Relaxed structures from a DFT study of ScCp2Cl adsorbed on Al/Sc-terminated Al3Sc(111) precovered with 3.4 CH3CH(CH2)CH3 per nm²

They can include metastable forms and reference structures, such as a clean host or a free molecule. Learned potentials proposed many of the starting structures, and made any amorphous part.

A slab (Al84C38ClH73Sc29), relaxed in rev-vdW-DF2 with the first 56 atoms held:
225
Lattice="15.3199 0 0 -7.66 13.2674 0 0 0 30" pbc="T T F"
Sc 0 0 6
Al 7.66 0 6
Al 2.736 0.948 6
Al 10.396 0.948 6
Sc 5.471 1.895 6
Al 13.131 1.895 6
Al 0.547 2.843 6
Al 8.207 2.843 6
Al 3.283 3.791 6
Sc 10.943 3.791 6
Al -1.641 4.738 6
Al 6.019 4.738 6
Sc 1.094 5.686 6
Al 8.754 5.686 6
Al -3.83 6.634 6
Al 3.83 6.634 6
Al -1.094 7.581 6
Sc 6.566 7.581 6
Al 1.641 8.529 6
Al 9.301 8.529 6
Sc -3.283 9.477 6
Al 4.377 9.477 6
Al -0.547 10.424 6
Al 7.113 10.424 6
Al -5.471 11.372 6
Sc 2.189 11.372 6
Al -2.736 12.32 6
Al 4.924 12.32 6
Al 6.019 0.316 8.364
Al 13.678 0.316 8.364
Al 1.094 1.264 8.364
Sc 8.754 1.264 8.364
Al 3.83 2.211 8.364
Al 11.49 2.211 8.364
Sc -1.094 3.159 8.364
Al 6.566 3.159 8.364
Al 1.641 4.107 8.364
Al 9.301 4.107 8.364
Sc 4.377 5.054 8.364
Al 12.037 5.054 8.364
Al -0.547 6.002 8.364
Al 7.113 6.002 8.364
Al 2.189 6.95 8.364
Sc 9.848 6.95 8.364
Al -2.736 7.897 8.364
Al 4.924 7.897 8.364
Sc 0 8.845 8.364
Al 7.66 8.845 8.364
Al -4.924 9.793 8.364
Al 2.736 9.793 8.364
Al -2.189 10.74 8.364
Sc 5.471 10.74 8.364
Al 0.547 11.688 8.364
Al 8.207 11.688 8.364
Sc -4.377 12.636 8.364
Al 3.283 12.636 8.364
Al -0.524 1.576 10.744
Al 7.088 1.564 10.702
Al 4.951 3.475 10.733
Al 12.571 3.454 10.715
Al 2.691 5.354 10.73
Al 10.424 5.363 10.738
Sc -2.155 6.306 10.732
Al 8.18 7.249 10.721
Al -1.668 9.15 10.701
Al 6.043 9.15 10.748
Al 3.8 11.037 10.712
Al -3.81 11.058 10.736
Al -6.039 12.931 10.724
Al 1.669 12.945 10.735
Al 4.331 0.566 10.799
Sc 12.075 0.609 10.751
Sc 2.224 2.505 10.751
Al 9.816 2.463 10.809
Al -0.036 4.365 10.827
Sc 7.704 4.399 10.767
Al 5.43 6.252 10.827
Al 0.575 7.26 10.77
Al -4.423 8.149 10.807
Sc 3.317 8.19 10.758
Al 1.046 10.038 10.824
Sc 8.792 10.089 10.758
Al 6.523 11.936 10.811
Sc -1.06 11.987 10.754
Al 7.644 0.197 13.042
Al 3.285 3.95 13.038
Al -1.104 7.777 13.046
Al 10.389 0.875 13.127
Sc 5.37 1.887 13.073
Al 13.114 2.051 13.086
Al 0.529 2.747 13.134
Sc 10.86 3.788 13.095
Al 6.025 4.653 13.138
Al 8.757 5.881 13.064
Al 11.518 6.549 13.122
Sc 6.455 7.582 13.142
Sc -3.378 9.48 13.082
Al 4.35 9.665 13.051
Al 7.104 10.352 13.137
Sc 2.078 11.377 13.107
Al -5.48 11.547 13.095
Al -2.74 12.242 13.136
Sc 7.556 13.255 13.107
Sc 0.974 5.665 13.226
Al 1.644 8.457 13.181
Al -1.679 4.705 13.288
Al 2.654 0.97 13.395
Al 3.774 6.627 13.398
Al 9.226 8.56 13.412
Al -0.623 10.449 13.389
Al 4.841 12.338 13.382
Al 8.116 2.853 13.473
C 3.751 1.482 15.139
H 4.815 1.845 15.135
C -0.725 5.367 15.116
H 5.541 8.153 15.092
C 0.346 11.137 15.146
H 1.339 11.666 15.146
H 10.323 3.36 15.181
C 9.205 3.462 15.204
H 1.543 5.318 15.224
C 4.816 7.295 15.154
C -4.958 8.919 15.168
H -3.887 9.264 15.157
C 5.86 12.872 15.154
H 6.919 13.253 15.175
H 8.996 4.541 15.329
H -1.198 6.343 15.331
H -0.353 11.964 15.398
H 12.948 0.487 15.503
H 3.201 2.366 15.516
H 3.916 7.83 15.53
H 4.38 4.498 15.65
H -1.404 4.612 15.564
H 10.45 7.892 15.57
H -3.959 12.647 15.697
H 8.339 0.787 15.839
H -1.351 8.935 15.836
H -5.944 10.756 15.809
H 3.757 11.112 15.835
H 0.6 3.068 15.922
C 0.611 5.261 15.88
H 6.245 10.863 15.883
H 6.331 5.996 15.967
H 7.696 8.891 15.953
H 1.102 9.369 16.118
C 3.677 0.364 16.209
H 6.666 2.806 16.218
H 11.486 5.694 16.195
C 9.667 9.78 16.249
H 1.503 0.472 16.298
H 10.054 1.006 16.27
C 5.332 6.366 16.277
H 0.718 7.389 16.334
C 5.791 11.799 16.267
C 0.385 10.179 16.356
C 8.809 2.779 16.527
C 4.435 5.158 16.529
H 5.823 0.299 16.609
C 9.024 1.272 16.553
C 0.749 3.919 16.607
C -0.985 9.574 16.656
C 4.352 11.501 16.679
H 3.414 5.488 16.77
C 8.409 9.09 16.77
H -1.721 10.38 16.803
C 0.767 6.427 16.861
C 2.366 0.463 16.984
Cl 12.491 2.829 17.005
C 7.398 3.157 16.964
H 7.281 4.248 17.047
H 3.864 12.422 17.043
H 1.744 3.82 17.067
H -3.828 10.639 17.089
C 4.875 0.408 17.161
C 11.243 5.852 17.246
H 8.67 8.127 17.237
H 9.496 3.214 17.314
H 9.012 5.69 17.274
H 7.655 12.367 17.259
H -0.016 3.842 17.396
H 4.804 4.563 17.38
H 1.722 6.379 17.405
H 6.102 8.064 17.439
C -4.694 10.045 17.416
H 1.856 11.398 17.435
H 7.904 9.71 17.526
H 4.321 10.752 17.487
C 6.588 12.255 17.495
H 8.813 0.86 17.552
H 2.333 1.396 17.572
H -0.043 6.4 17.607
C 5.494 7.161 17.581
H -0.962 8.969 17.577
C 0.888 10.911 17.608
H 4.905 1.369 17.703
H -5.412 12.886 17.679
C 9.945 5.828 17.818
H -4.32 9.093 17.83
H 6.215 13.231 17.85
H 7.144 2.701 17.934
H 0.165 11.688 17.909
H -2.841 12.866 17.908
H 4.504 7.477 17.955
H -2.067 6.126 18.179
H -5.199 10.593 18.229
C -3.148 6.073 18.294
H 6.494 11.531 18.322
H 5.968 6.547 18.365
H 1.001 10.212 18.453
Sc 11.163 3.861 18.719
H 10.899 0.743 18.954
C 10.07 6.038 19.215
C 11.45 6.187 19.512
C 10.905 1.578 19.651
H 8.74 2.141 19.795
H 9.25 6.088 19.928
H 13.078 1.809 20.1
C 9.775 2.325 20.079
C 12.054 2.141 20.255
H -3.443 6.368 20.496
C 10.227 3.344 20.953
C 11.639 3.239 21.054
H 9.604 4.079 21.455
H 12.286 3.874 21.655

A slab (Al84C38ClH73Sc29), relaxed in rev-vdW-DF2 with the first 56 atoms held:
225
Lattice="15.3199 0 0 -7.66 13.2674 0 0 0 30" pbc="T T F"
Sc 0 0 6
Al 7.66 0 6
Al 2.736 0.948 6
Al 10.396 0.948 6
Sc 5.471 1.895 6
Al 13.131 1.895 6
Al 0.547 2.843 6
Al 8.207 2.843 6
Al 3.283 3.791 6
Sc 10.943 3.791 6
Al -1.641 4.738 6
Al 6.019 4.738 6
Sc 1.094 5.686 6
Al 8.754 5.686 6
Al -3.83 6.634 6
Al 3.83 6.634 6
Al -1.094 7.581 6
Sc 6.566 7.581 6
Al 1.641 8.529 6
Al 9.301 8.529 6
Sc -3.283 9.477 6
Al 4.377 9.477 6
Al -0.547 10.424 6
Al 7.113 10.424 6
Al -5.471 11.372 6
Sc 2.189 11.372 6
Al -2.736 12.32 6
Al 4.924 12.32 6
Al 6.019 0.316 8.364
Al 13.678 0.316 8.364
Al 1.094 1.264 8.364
Sc 8.754 1.264 8.364
Al 3.83 2.211 8.364
Al 11.49 2.211 8.364
Sc -1.094 3.159 8.364
Al 6.566 3.159 8.364
Al 1.641 4.107 8.364
Al 9.301 4.107 8.364
Sc 4.377 5.054 8.364
Al 12.037 5.054 8.364
Al -0.547 6.002 8.364
Al 7.113 6.002 8.364
Al 2.189 6.95 8.364
Sc 9.848 6.95 8.364
Al -2.736 7.897 8.364
Al 4.924 7.897 8.364
Sc 0 8.845 8.364
Al 7.66 8.845 8.364
Al -4.924 9.793 8.364
Al 2.736 9.793 8.364
Al -2.189 10.74 8.364
Sc 5.471 10.74 8.364
Al 0.547 11.688 8.364
Al 8.207 11.688 8.364
Sc -4.377 12.636 8.364
Al 3.283 12.636 8.364
Al -0.527 1.57 10.73
Al 7.091 1.562 10.72
Al 4.947 3.47 10.733
Al 12.569 3.452 10.725
Sc 7.694 4.404 10.749
Al 2.71 5.355 10.71
Al 10.421 5.363 10.733
Al 8.183 7.249 10.711
Al 0.568 7.268 10.735
Al -1.659 9.144 10.721
Al 6.042 9.16 10.738
Al 3.809 11.038 10.724
Al -3.806 11.052 10.739
Al -6.035 12.93 10.721
Al 1.665 12.951 10.745
Al 4.336 0.572 10.805
Sc 12.072 0.609 10.759
Sc 2.223 2.51 10.756
Al 9.806 2.463 10.81
Al -0.043 4.361 10.799
Sc -2.151 6.301 10.759
Al 5.426 6.254 10.809
Al -4.419 8.15 10.805
Sc 3.32 8.195 10.76
Al 1.055 10.053 10.807
Sc 8.792 10.088 10.761
Al 6.523 11.938 10.804
Sc -1.057 11.987 10.762
Al 7.652 0.18 13.09
Sc 5.361 1.903 13.101
Al 13.109 2.058 13.095
Al 0.52 2.749 13.099
Sc 10.841 3.784 13.091
Al 3.283 3.979 13.059
Al 6.016 4.657 13.131
Sc 0.983 5.69 13.092
Al 8.742 5.861 13.057
Al 11.479 6.548 13.127
Sc 6.462 7.579 13.092
Al -1.102 7.768 13.089
Al 1.627 8.454 13.125
Sc -3.391 9.475 13.095
Al 4.37 9.652 13.093
Al 7.111 10.339 13.145
Sc 2.084 11.376 13.106
Al -5.491 11.548 13.093
Al -2.757 12.248 13.129
Sc 7.552 13.256 13.088
Al 10.397 0.872 13.164
Al 2.646 0.961 13.399
Al 8.124 2.872 13.373
Al -1.718 4.734 13.372
Al 3.743 6.658 13.406
Al 9.22 8.537 13.4
Al -0.639 10.454 13.424
Al 4.843 12.34 13.4
C 9.175 3.409 15.136
C -0.614 5.147 15.139
C 3.704 1.427 15.171
H 4.794 1.7 15.184
H 10.261 3.697 15.16
H 0.426 5.568 15.178
C 4.874 6.978 15.17
H 5.973 7.218 15.157
C -5.057 9.063 15.164
H -4.044 9.552 15.157
C 0.469 10.816 15.194
H 1.571 11.05 15.182
C 5.946 12.832 15.151
H 6.998 13.225 15.157
H 13.031 0.427 15.543
H 2.588 3.275 15.477
H 8.666 4.329 15.487
H -2.136 6.665 15.519
H -5.7 9.885 15.543
H -0.483 4.136 15.568
H 4.874 5.946 15.575
H 0.464 9.796 15.626
H 3.71 0.434 15.66
H 9.09 1.321 15.735
H 5.931 10.716 15.658
H -0.369 12.75 15.739
H 10.826 7.075 15.824
H 4.058 8.898 15.788
H 2.208 7.208 15.937
H 8.32 7.181 15.936
H -2.207 11.045 15.978
H 1.074 1.362 16.056
H 6.825 2.338 16.094
C 2.978 2.436 16.094
C -1.475 5.997 16.112
C 9.001 2.314 16.218
C 4.253 7.904 16.241
C 5.898 11.686 16.195
C -0.159 11.777 16.231
H 12.362 4.405 16.295
C 10.337 7.972 16.257
H 3.725 11.692 16.292
H -0.04 7.607 16.388
H 4.745 3.602 16.628
H 8.05 11.644 16.554
C 1.779 1.79 16.788
H 11.095 2.254 16.834
C 2.928 7.349 16.758
C 8.952 7.564 16.755
C -1.476 11.232 16.782
C 7.616 2.41 16.857
C -2.376 5.082 16.941
C -0.614 6.895 17.002
C 4.587 11.743 16.977
H 1.738 12.527 17.025
C 3.93 3.051 17.125
H 6.153 8.599 17.066
H -3.105 8.697 17.106
C 7.112 11.722 17.129
H 3.075 6.371 17.249
H 8.437 8.429 17.204
C 10.097 2.396 17.283
H -1.304 10.281 17.313
H 1.241 2.534 17.396
H 7.492 3.379 17.372
C 5.235 8.095 17.402
C -4.13 8.463 17.431
C 0.822 12.032 17.382
H 2.113 0.973 17.451
H 9.024 6.777 17.523
H 2.472 8.03 17.494
H -1.929 11.941 17.493
H 4.513 12.685 17.547
H 7.454 1.608 17.593
H -1.757 4.456 17.612
H -3.081 5.662 17.555
H 0.095 6.3 17.599
H -1.239 7.481 17.695
H 4.505 10.909 17.69
H 7.141 12.661 17.704
H 4.385 2.266 17.752
H 10.085 3.38 17.784
H 3.393 3.747 17.789
H 5.519 7.118 17.827
H 7.081 10.888 17.849
H 13.837 1.881 17.907
H -4.563 9.382 17.863
H 1.116 11.079 17.854
H 9.952 1.616 18.048
H -4.076 7.711 18.235
H 4.788 8.695 18.209
H 0.369 12.667 18.16
C 13.838 1.717 18.985
H 0.69 1.458 19.442
H 11.665 1.857 19.52
Cl 0.797 4.514 19.693
H 11.342 5.134 19.719
C -0.339 1.48 19.787
C 12.695 1.708 19.832
H -1.769 6.694 19.9
Sc -1.292 3.668 20.472
C 12.053 5.152 20.544
C -2.117 5.984 20.645
C -0.769 1.34 21.13
C 13.138 1.467 21.157
C 11.985 4.354 21.711
H 11.22 3.614 21.932
C -1.472 5.689 21.869
H -0.126 1.158 21.989
H 12.508 1.398 22.04
H -0.546 6.135 22.22
C -2.216 4.669 22.524
H -1.98 4.223 23.488

A slab (Al84C38ClH73Sc29), relaxed in rev-vdW-DF2 with the first 56 atoms held:
225
Lattice="15.3199 0 0 -7.66 13.2674 0 0 0 30" pbc="T T F"
Sc 0 0 6
Al 7.66 0 6
Al 2.736 0.948 6
Al 10.396 0.948 6
Sc 5.471 1.895 6
Al 13.131 1.895 6
Al 0.547 2.843 6
Al 8.207 2.843 6
Al 3.283 3.791 6
Sc 10.943 3.791 6
Al -1.641 4.738 6
Al 6.019 4.738 6
Sc 1.094 5.686 6
Al 8.754 5.686 6
Al -3.83 6.634 6
Al 3.83 6.634 6
Al -1.094 7.581 6
Sc 6.566 7.581 6
Al 1.641 8.529 6
Al 9.301 8.529 6
Sc -3.283 9.477 6
Al 4.377 9.477 6
Al -0.547 10.424 6
Al 7.113 10.424 6
Al -5.471 11.372 6
Sc 2.189 11.372 6
Al -2.736 12.32 6
Al 4.924 12.32 6
Al 6.019 0.316 8.364
Al 13.678 0.316 8.364
Al 1.094 1.264 8.364
Sc 8.754 1.264 8.364
Al 3.83 2.211 8.364
Al 11.49 2.211 8.364
Sc -1.094 3.159 8.364
Al 6.566 3.159 8.364
Al 1.641 4.107 8.364
Al 9.301 4.107 8.364
Sc 4.377 5.054 8.364
Al 12.037 5.054 8.364
Al -0.547 6.002 8.364
Al 7.113 6.002 8.364
Al 2.189 6.95 8.364
Sc 9.848 6.95 8.364
Al -2.736 7.897 8.364
Al 4.924 7.897 8.364
Sc 0 8.845 8.364
Al 7.66 8.845 8.364
Al -4.924 9.793 8.364
Al 2.736 9.793 8.364
Al -2.189 10.74 8.364
Sc 5.471 10.74 8.364
Al 0.547 11.688 8.364
Al 8.207 11.688 8.364
Sc -4.377 12.636 8.364
Al 3.283 12.636 8.364
Al -0.525 1.572 10.743
Al 7.09 1.562 10.708
Sc 2.225 2.505 10.745
Al 4.949 3.472 10.732
Al 12.564 3.46 10.705
Al 2.694 5.356 10.735
Al 10.422 5.365 10.739
Sc -2.155 6.31 10.74
Al 8.184 7.249 10.716
Al -1.664 9.151 10.706
Al 6.047 9.155 10.746
Al 3.808 11.036 10.712
Al -3.81 11.058 10.737
Al -6.043 12.93 10.727
Al 1.668 12.948 10.732
Al 4.331 0.566 10.8
Sc 12.071 0.608 10.751
Al 9.813 2.465 10.807
Al -0.034 4.37 10.826
Sc 7.702 4.4 10.77
Al 5.429 6.251 10.821
Al 0.578 7.258 10.772
Al -4.422 8.151 10.809
Sc 3.322 8.192 10.759
Al 1.049 10.038 10.814
Sc 8.792 10.088 10.76
Al 6.525 11.939 10.819
Sc -1.058 11.986 10.75
Al 13.102 2.068 13.049
Al 3.283 3.952 13.04
Al 7.64 0.182 13.053
Al 10.383 0.872 13.125
Sc 5.365 1.885 13.077
Al 0.531 2.755 13.109
Sc 10.853 3.79 13.099
Al 6.016 4.645 13.127
Al 8.759 5.886 13.067
Al 11.514 6.55 13.13
Sc 6.463 7.581 13.119
Al -1.101 7.792 13.061
Sc -3.376 9.482 13.086
Al 4.362 9.66 13.067
Sc 2.091 11.373 13.086
Al -5.481 11.545 13.089
Al -2.737 12.243 13.139
Sc 7.544 13.263 13.132
Sc 0.972 5.67 13.24
Al 1.653 8.449 13.165
Al 7.104 10.355 13.152
Al -1.678 4.702 13.282
Al 2.65 0.968 13.38
Al 3.775 6.63 13.408
Al 9.221 8.57 13.43
Al -0.62 10.47 13.379
Al 4.849 12.333 13.418
Al 8.109 2.838 13.469
H 14.379 0.561 15.073
C 3.735 1.456 15.136
H 4.802 1.809 15.14
C -0.756 5.369 15.109
H 5.671 7.982 15.128
H -3.84 9.116 15.146
C 0.446 11.037 15.129
H 1.475 11.491 15.138
C 5.882 13.075 15.137
H 10.277 3.444 15.197
C 9.154 3.461 15.209
C 4.858 7.205 15.169
C -4.948 8.919 15.175
H 8.872 4.524 15.326
H 1.49 5.432 15.333
H -1.194 6.368 15.297
H 12.714 0.475 15.461
H 3.19 2.339 15.523
H -0.179 11.877 15.494
H -1.478 4.656 15.558
H 4.029 7.806 15.603
H 10.35 7.896 15.595
H 0.655 3.035 15.742
H 3.812 4.636 15.709
H 0.688 8.971 15.698
H -3.865 12.622 15.689
H 8.383 0.758 15.833
H 6.133 5.572 15.759
H 4.911 10.477 15.805
H -5.729 10.861 15.782
C 0.543 5.223 15.927
H 7.141 11.577 16.044
H 1.479 0.233 16.088
H 7.735 9.181 16.051
H -1.702 9.582 16.098
C 3.65 0.331 16.195
H 6.646 2.77 16.232
C 5.304 6.154 16.21
C -5.521 9.875 16.247
C 0.447 9.927 16.205
H 10.089 1.019 16.276
C 6.234 12.148 16.32
C 8.793 2.759 16.534
C 0.715 3.82 16.514
H 11.778 6.009 16.46
C 9.05 1.257 16.554
C 4.194 5.18 16.587
C 5.117 11.16 16.644
H 0.508 7.279 16.669
C 2.272 0.328 16.85
H 5.752 0.397 16.783
C 8.498 9.331 16.832
H 2.529 10.163 16.801
C -0.928 9.793 16.853
H 4.185 11.708 16.867
Cl 12.396 3.039 16.991
C 7.377 3.1 16.988
H 1.687 3.726 17.021
H 3.353 5.726 17.043
H 9.149 5.755 16.978
H -3.599 10.589 17.005
H 7.251 4.185 17.119
C 0.556 6.256 17.061
C 4.754 0.463 17.248
H -0.086 3.624 17.245
H 9.479 3.208 17.313
H 4.553 4.437 17.319
H 6.678 7.504 17.253
H 8.69 8.364 17.323
C 1.53 10.165 17.261
H 14.944 0.501 17.371
H 2.099 1.269 17.398
C 11.312 6.074 17.442
C -4.501 10.08 17.373
H -1.204 10.73 17.367
C 5.835 6.837 17.476
H 5.371 10.551 17.527
H 8.844 0.836 17.552
H -0.949 8.981 17.596
H 8.085 10.018 17.587
H -5.499 12.764 17.561
C 6.539 12.986 17.57
C 9.931 5.919 17.718
H -0.321 6.09 17.707
H 1.457 6.164 17.687
H 4.684 1.434 17.768
H -4.197 9.108 17.796
H 1.384 11.139 17.76
H 13.282 0.222 17.916
H 7.131 2.602 17.94
H 5.041 7.441 17.948
H 1.509 9.381 18.036
H -2.983 12.933 18.006
H 6.173 6.092 18.216
H -4.927 10.683 18.192
H 6.915 12.35 18.39
C -3.341 6.281 18.678
Sc 11.077 3.983 18.759
H -2.271 6.428 18.81
H 10.91 0.853 18.929
C 9.74 6.037 19.121
C 10.907 1.672 19.644
H 8.787 5.976 19.643
C 11.007 6.27 19.713
H 8.73 2.172 19.84
H 13.081 1.956 20.054
C 9.765 2.378 20.11
C 12.052 2.255 20.237
H 11.202 6.408 20.774
C 10.206 3.391 20.997
C 11.622 3.325 21.066
H 9.572 4.101 21.521
H 12.264 3.969 21.664

A slab (Al84C38ClH73Sc29), relaxed in rev-vdW-DF2 with the first 56 atoms held:
225
Lattice="15.3199 0 0 -7.66 13.2674 0 0 0 30" pbc="T T F"
Sc 0 0 6
Al 7.66 0 6
Al 2.736 0.948 6
Al 10.396 0.948 6
Sc 5.471 1.895 6
Al 13.131 1.895 6
Al 0.547 2.843 6
Al 8.207 2.843 6
Al 3.283 3.791 6
Sc 10.943 3.791 6
Al -1.641 4.738 6
Al 6.019 4.738 6
Sc 1.094 5.686 6
Al 8.754 5.686 6
Al -3.83 6.634 6
Al 3.83 6.634 6
Al -1.094 7.581 6
Sc 6.566 7.581 6
Al 1.641 8.529 6
Al 9.301 8.529 6
Sc -3.283 9.477 6
Al 4.377 9.477 6
Al -0.547 10.424 6
Al 7.113 10.424 6
Al -5.471 11.372 6
Sc 2.189 11.372 6
Al -2.736 12.32 6
Al 4.924 12.32 6
Al 6.019 0.316 8.364
Al 13.678 0.316 8.364
Al 1.094 1.264 8.364
Sc 8.754 1.264 8.364
Al 3.83 2.211 8.364
Al 11.49 2.211 8.364
Sc -1.094 3.159 8.364
Al 6.566 3.159 8.364
Al 1.641 4.107 8.364
Al 9.301 4.107 8.364
Sc 4.377 5.054 8.364
Al 12.037 5.054 8.364
Al -0.547 6.002 8.364
Al 7.113 6.002 8.364
Al 2.189 6.95 8.364
Sc 9.848 6.95 8.364
Al -2.736 7.897 8.364
Al 4.924 7.897 8.364
Sc 0 8.845 8.364
Al 7.66 8.845 8.364
Al -4.924 9.793 8.364
Al 2.736 9.793 8.364
Al -2.189 10.74 8.364
Sc 5.471 10.74 8.364
Al 0.547 11.688 8.364
Al 8.207 11.688 8.364
Sc -4.377 12.636 8.364
Al 3.283 12.636 8.364
Al -0.526 1.572 10.728
Al 7.092 1.562 10.721
Al 4.95 3.471 10.735
Al 12.567 3.455 10.72
Al 2.712 5.356 10.71
Al 10.422 5.367 10.734
Al 8.185 7.25 10.713
Al 0.569 7.268 10.739
Al -1.657 9.144 10.725
Al 6.042 9.162 10.74
Al 3.808 11.038 10.724
Al -3.806 11.054 10.739
Al -6.033 12.931 10.721
Al 1.665 12.95 10.744
Al 4.338 0.574 10.804
Sc 12.072 0.612 10.758
Sc 2.225 2.51 10.757
Al 9.805 2.462 10.809
Al -0.042 4.364 10.8
Sc 7.697 4.405 10.753
Sc -2.15 6.301 10.761
Al 5.428 6.255 10.81
Al -4.417 8.152 10.806
Sc 3.32 8.196 10.762
Al 1.055 10.053 10.807
Sc 8.793 10.088 10.763
Al 6.523 11.939 10.803
Sc -1.058 11.987 10.763
Al 7.651 0.18 13.09
Sc 5.363 1.904 13.104
Al 13.111 2.068 13.084
Al 0.521 2.752 13.097
Sc 10.841 3.786 13.088
Al 3.289 3.981 13.056
Al 6.02 4.657 13.134
Sc 0.988 5.691 13.094
Al 8.746 5.866 13.065
Al 11.482 6.553 13.13
Sc 6.467 7.582 13.092
Al -1.106 7.765 13.101
Al 1.627 8.453 13.13
Sc -3.392 9.479 13.096
Al 4.372 9.653 13.094
Sc 2.082 11.374 13.108
Al -5.494 11.551 13.097
Al -2.761 12.253 13.128
Sc 7.553 13.262 13.081
Al 10.395 0.87 13.158
Al 7.112 10.344 13.153
Al 2.645 0.965 13.408
Al 8.128 2.869 13.385
Al -1.719 4.743 13.391
Al 3.747 6.661 13.412
Al 9.223 8.545 13.409
Al -0.642 10.457 13.421
Al 4.843 12.342 13.39
C 9.199 3.396 15.137
C 5.93 12.87 15.137
H 6.984 13.262 15.136
C 3.7 1.431 15.185
H 4.798 1.67 15.199
H 10.286 3.679 15.15
C -0.609 5.131 15.161
H 0.406 5.615 15.172
C 4.89 6.981 15.172
H 5.995 7.191 15.153
C -5.035 9.074 15.167
H -4.028 9.575 15.154
C 0.464 10.818 15.192
H 1.574 11.003 15.181
H 13.018 0.474 15.514
H 2.607 3.294 15.466
H 8.698 4.318 15.495
H -0.416 4.118 15.562
H 4.87 5.952 15.584
H 0.416 9.801 15.631
H -5.684 9.886 15.559
H 3.681 0.439 15.68
H 9.14 1.31 15.748
H -2.025 6.708 15.668
H 6.05 10.778 15.723
H -0.279 12.794 15.722
H 10.813 7.06 15.784
H 4.106 8.919 15.774
H -2.218 11.205 15.945
H 2.237 7.258 15.967
H 8.318 7.27 16.005
H 1.105 1.374 16.103
H 6.862 2.294 16.097
C 2.999 2.466 16.098
H 12.219 4.474 16.106
C 9.037 2.305 16.226
C -1.461 5.91 16.195
C 4.296 7.929 16.237
C 10.378 7.97 16.246
H 3.723 11.563 16.167
C -0.129 11.812 16.217
C 5.891 11.76 16.214
H 4.789 3.62 16.573
H 8.003 11.912 16.747
C 1.799 1.847 16.816
H 11.133 2.276 16.844
H 0.068 7.353 16.781
C 2.969 7.399 16.777
C 9.002 7.606 16.801
C -1.482 11.348 16.754
C 7.651 2.389 16.86
C -2.471 4.975 16.858
C 4.527 11.733 16.9
H -3.002 8.622 17.011
H 6.212 8.621 17.028
H 1.785 12.478 17.039
C 3.976 3.092 17.097
C -0.582 6.596 17.245
C 7.015 11.943 17.237
C 10.134 2.412 17.291
H 3.113 6.424 17.275
H 8.546 8.481 17.296
H -1.375 10.387 17.286
H 1.236 2.612 17.375
H 7.513 3.365 17.359
H -1.95 4.189 17.433
C 5.295 8.127 17.382
C -4.018 8.417 17.383
C 0.846 12.019 17.383
H 4.326 12.697 17.399
H 2.131 1.073 17.53
H -3.133 5.52 17.548
H 9.078 6.798 17.547
H 2.534 8.096 17.511
H -1.883 12.09 17.463
H 7.495 1.603 17.613
H 4.439 2.322 17.737
H 3.463 3.822 17.747
H 4.469 10.939 17.659
H 6.917 12.92 17.743
H 10.111 3.401 17.778
H 0.065 5.86 17.755
H 5.582 7.153 17.815
H 1.095 11.049 17.849
H -4.4 9.339 17.852
H -1.196 7.097 18.011
H 6.99 11.153 18.005
H -4.462 12.14 17.965
H 9.999 1.646 18.071
H -3.949 7.648 18.17
H 4.863 8.739 18.19
H 0.406 12.663 18.16
C -4.603 11.948 19.029
H -6.673 12.719 19.415
H -2.654 11.03 19.619
H 1.83 2.8 19.747
C -5.763 12.259 19.792
Cl 5.945 0.689 19.919
C -3.654 11.352 19.895
H 4.374 3.464 20.379
Sc 3.694 0.432 20.642
C 2.363 2.51 20.649
C 3.694 2.875 20.989
C -5.527 11.851 21.129
C -4.219 11.304 21.195
H 0.852 1.27 21.733
C 1.847 1.707 21.696
H -6.222 11.948 21.959
H -3.735 10.908 22.086
C 4.003 2.283 22.236
C 2.864 1.55 22.671
H 4.958 2.352 22.751
H 2.78 0.985 23.597
